DFT results

compound, symmetry, system, measured, functional, computed bandgap energy [eV]
trigonal ordered Ga0.875Al0.125Te0.125Se0.875, P3m1, pressure: 2 GPa, -, HSE06+D3, 1.32
monoclinic C2H3AgClN, P21/m, pressure: 0.5 GPa, -, TPSS, 3.22
tetragonal Ti4MoIr3, I4/mmm, with the lattice vectors of Hf4MoIr3, -, HSE06, 0.00
Li, I4/mmm, -, "Li (bcc, Im-3m): band gap = 0 eV (a metal, no gap)", rev-vdW-DF2, 0.00
cubic NbIrSi, F-43m, -, -, WC, 0.41
orthorhombic Co2C, Pbcn, with the lattice vectors of Co2N, -, HSE06, 0.00
hexagonal La6CuAuAl6Si4, P-62m, (0001)-plane biaxial strain: +4.5%, -, optPBE-vdW, 0.00
orthorhombic Ag3Cu3Ga2, Pmmm, with the lattice vectors of Pd3Cu3Ga2, -, WC, 0.00
rhombohedral ordered Mg0.25Hg0.75S, R3m, -, -, evGW0@r2SCAN, 0.79
monoclinic SiBr4, C2/c, pressure: 8 GPa, -, r2SCAN, 4.43
tetragonal TiMnIrRu, P42/mmc, -, -, HSE06, 0.00
orthorhombic Co3Pd, Pmmn, -, -, PBEsol+SOC, 0.00
rhombohedral MgRh4Ga3, R-3m, pressure: 8 GPa, -, r2SCAN, 0.00
orthorhombic CdBe4S3Te2, Imm2, "[001], [100] shear strain component = +1.12%", -, M06-SX, 1.66
BTe3O3F15, P63/m, "+3% biaxial strain in the (0001) plane, other dimensions held", -, rVV10, 3.42
monoclinic Re2MoTe6, C2/m, with the lattice vectors of Ta2MoTe6, -, vdW-DF2, 0.00